Calculated properties

monoclinic ordered Hf0.5Ti0.5S3 (Pm) was studied in r²SCAN+rVV10 and r²SCAN, where its highest longitudinal piezoelectric constant e equals 0.11 C m⁻², its maximum longitudinal piezoelectric strain coefficient equals 2.0 pC/N, its largest piezoelectric shear constant d equals 2.2 pC/N, its magnitude of the hydrostatic piezoelectric coefficient dh equals 1.5 pC/N, its longitudinal piezoelectric g constant maximised over direction equals 36.1 mV m/N and its maximum thickness-mode electromechanical coupling coefficient k_t² equals 0.4 %. weberite-type Sm3TaO7 (C2221) was studied in r2SCAN, where its highest longitudinal piezoelectric constant e equals 0.14 C m⁻², its maximum longitudinal piezoelectric strain coefficient equals 0.8 pC/N, its largest piezoelectric shear constant d equals 3.1 pC/N, its magnitude of the hydrostatic piezoelectric coefficient dh equals 0.0 pC/N, its longitudinal piezoelectric g constant maximised over direction equals 3.9 mV m/N and its maximum thickness-mode electromechanical coupling coefficient k_t² equals 0.0 %. half-Heusler VCoSn (F-43m) was studied in r2SCAN, where its highest longitudinal piezoelectric constant e equals 3.22 C m⁻², its maximum longitudinal piezoelectric strain coefficient equals 32.6 pC/N, its largest piezoelectric shear constant d equals 56.5 pC/N, its magnitude of the hydrostatic piezoelectric coefficient dh equals 0.0 pC/N, its longitudinal piezoelectric g constant maximised over direction equals 59.2 mV m/N and its maximum thickness-mode electromechanical coupling coefficient k_t² equals 10.3 %. Aurivillius-phase SrBi2Ta2O9 (Cmc21) was studied in r2SCAN, where its highest longitudinal piezoelectric constant e equals 5.22 C m⁻², its maximum longitudinal piezoelectric strain coefficient equals 24.7 pC/N, its largest piezoelectric shear constant d equals 48.1 pC/N, its magnitude of the hydrostatic piezoelectric coefficient dh equals 27.1 pC/N, its longitudinal piezoelectric g constant maximised over direction equals 32.3 mV m/N and its maximum thickness-mode electromechanical coupling coefficient k_t² equals 16.1 %. Within r²SCAN+U and HSE06, hexagonal CsCrF4 (cesium chromium fluoride) (P-62m) is found to have a highest longitudinal piezoelectric constant e of 0.00 C m⁻², a maximum longitudinal piezoelectric strain coefficient of 0.1 pC/N, a largest piezoelectric shear constant d of 0.1 pC/N, a magnitude of the hydrostatic piezoelectric coefficient dh of 0.0 pC/N, a longitudinal piezoelectric g constant maximised over direction of 1.1 mV m/N and a maximum thickness-mode electromechanical coupling coefficient k_t² of 0.0 %. Within r2SCAN, monoclinic Na4SnO3 (sodium tin oxide) (Cc) is found to have a highest longitudinal piezoelectric constant e of 0.51 C m⁻², a maximum longitudinal piezoelectric strain coefficient of 10.3 pC/N, a largest piezoelectric shear constant d of 11.3 pC/N, a magnitude of the hydrostatic piezoelectric coefficient dh of 4.2 pC/N, a longitudinal piezoelectric g constant maximised over direction of 142 mV m/N and a maximum thickness-mode electromechanical coupling coefficient k_t² of 5.6 %. Within r2SCAN, orthorhombic InGa2N3 (indium gallium nitride) (Cmc21) is found to have a highest longitudinal piezoelectric constant e of 1.07 C m⁻², a maximum longitudinal piezoelectric strain coefficient of 4.7 pC/N, a largest piezoelectric shear constant d of 6.4 pC/N, a magnitude of the hydrostatic piezoelectric coefficient dh of 0.2 pC/N, a longitudinal piezoelectric g constant maximised over direction of 41.0 mV m/N and a maximum thickness-mode electromechanical coupling coefficient k_t² of 3.2 %. Within r2SCAN, tetragonal Zr2Pt2InSb (zirconium platinum indium antimonide) (I-42d) is found to have a highest longitudinal piezoelectric constant e of 0.04 C m⁻², a maximum longitudinal piezoelectric strain coefficient of 0.3 pC/N, a largest piezoelectric shear constant d of 0.6 pC/N, a magnitude of the hydrostatic piezoelectric coefficient dh of 0.0 pC/N, a longitudinal piezoelectric g constant maximised over direction of 1.7 mV m/N and a maximum thickness-mode electromechanical coupling coefficient k_t² of 0.0 %. Mg2Si2AsP3 (C2) was studied in r2SCAN, where its highest longitudinal piezoelectric constant e equals 0.22 C m⁻², its maximum longitudinal piezoelectric strain coefficient equals 2.4 pC/N, its largest piezoelectric shear constant d equals 6.8 pC/N, its magnitude of the hydrostatic piezoelectric coefficient dh equals 0.0 pC/N, its longitudinal piezoelectric g constant maximised over direction equals 26.3 mV m/N and its maximum thickness-mode electromechanical coupling coefficient k_t² equals 0.4 %. tetragonal C2H3InO5 (I-42d) was studied in r²SCAN+rVV10 and r²SCAN, where its highest longitudinal piezoelectric constant e equals 0.11 C m⁻², its magnitude of the hydrostatic piezoelectric coefficient dh equals 0.0 pC/N, its maximum thickness-mode electromechanical coupling coefficient k_t² equals 0.4 %, its largest squared electromechanical coupling factor for thickness-shear vibration equals 3.5 %, its maximum e31,f equals 0.21 C m⁻² and its highest figure of merit for piezoelectric energy harvesting equals 0.88 GPa.